DFT results

Crystal; Space group; Functional; Remark; Result
Mg2Sc3AlO8; R-3m, #166; rigid-ion Morse (force field); -; "elastic stiffness coefficient c44 69.07 GPa; polycrystalline Poisson's ratio ν (Hill average) 0.312; longitudinal sound speed in the polycrystalline material 8.696 km s⁻¹; isotropic aggregate V_S 4.543 km s⁻¹; Debye temperature from elastic wave velocities 672.1 K"
CaSiN2; I-42d, #122; MACE-MPA-0 (machine-learned potential); -; "elastic stiffness coefficient c44 100.7 GPa; polycrystalline Poisson's ratio ν (Hill average) 0.285; longitudinal sound speed in the polycrystalline material 8.241 km s⁻¹; isotropic aggregate V_S 4.521 km s⁻¹; Debye temperature from elastic wave velocities 652.5 K"
MnPtCo2; P4/mmm, #123; SevenNet-l3i5 (machine-learned potential); -; "elastic stiffness coefficient c44 115.2 GPa; polycrystalline Poisson's ratio ν (Hill average) 0.253; longitudinal sound speed in the polycrystalline material 4.625 km s⁻¹; isotropic aggregate V_S 2.659 km s⁻¹; Debye temperature from elastic wave velocities 377.6 K"
V4Fe4Zn3Cu; I4mm, #107; SevenNet-0 (machine-learned potential); -; "elastic stiffness coefficient c44 40.18 GPa; polycrystalline Poisson's ratio ν (Hill average) 0.400; longitudinal sound speed in the polycrystalline material 5.510 km s⁻¹; isotropic aggregate V_S 2.250 km s⁻¹; Debye temperature from elastic wave velocities 325.4 K"
Fe6AlSi; R-3m, #166; PET-OMat-S (machine-learned potential); -; "elastic stiffness coefficient c44 63.24 GPa; polycrystalline Poisson's ratio ν (Hill average) 0.303; longitudinal sound speed in the polycrystalline material 6.085 km s⁻¹; isotropic aggregate V_S 3.232 km s⁻¹; Debye temperature from elastic wave velocities 479.7 K"
PdHgIn4; P4/mmm, #123; PET-OMat-S (machine-learned potential); -; "elastic stiffness coefficient c44 13.57 GPa; polycrystalline Poisson's ratio ν (Hill average) 0.362; longitudinal sound speed in the polycrystalline material 2.722 km s⁻¹; isotropic aggregate V_S 1.265 km s⁻¹; Debye temperature from elastic wave velocities 143.4 K"
K2ScH5; P4/mmm, #123; PET-OMat-S (machine-learned potential); -; "elastic stiffness coefficient c44 5.38 GPa; polycrystalline Poisson's ratio ν (Hill average) 0.259; longitudinal sound speed in the polycrystalline material 4.283 km s⁻¹; isotropic aggregate V_S 2.441 km s⁻¹; Debye temperature from elastic wave velocities 298.1 K"
HfNbGaC; P-6m2, #187; PET-OMat-S (machine-learned potential); -; "elastic stiffness coefficient c44 114.4 GPa; polycrystalline Poisson's ratio ν (Hill average) 0.229; longitudinal sound speed in the polycrystalline material 5.507 km s⁻¹; isotropic aggregate V_S 3.264 km s⁻¹; Debye temperature from elastic wave velocities 431.5 K"
InSbSSe2; P3m1, #156; PET-OMAD-S+D3(BJ) (machine-learned potential); -; "elastic stiffness coefficient c44 16.70 GPa; polycrystalline Poisson's ratio ν (Hill average) 0.311"
SrBiFeTiO6; R3, #146; HSE06; not the ground state; "elastic stiffness coefficient c44 45.67 GPa; largest local spin magnetic moment μ_spin 4.142 μ_B; polycrystalline Poisson's ratio ν (Hill average) 0.281; longitudinal sound speed in the polycrystalline material 5.408 km s⁻¹; isotropic aggregate V_S 2.987 km s⁻¹; Debye temperature from elastic wave velocities 428.7 K"
TiZrSnSe6; P312, #149; r2SCAN+rVV10; -; "elastic stiffness coefficient c44 8.81 GPa; polycrystalline Poisson's ratio ν (Hill average) 0.266"
Ga2AlAs2Bi; P3m1, #156; PBEsol; -; "elastic stiffness coefficient c44 23.46 GPa; polycrystalline Poisson's ratio ν (Hill average) 0.295; longitudinal sound speed in the polycrystalline material 4.032 km s⁻¹; isotropic aggregate V_S 2.173 km s⁻¹; Debye temperature from elastic wave velocities 245.0 K"